DFT results

Ca3BN3(110) surface in P4/mmm, slab thickness = 10.1 Å by DFT (LDA) (remark: doubtful: it includes the strain energy of another functional's geometry) -> surface energy γ 0.79 J/m^2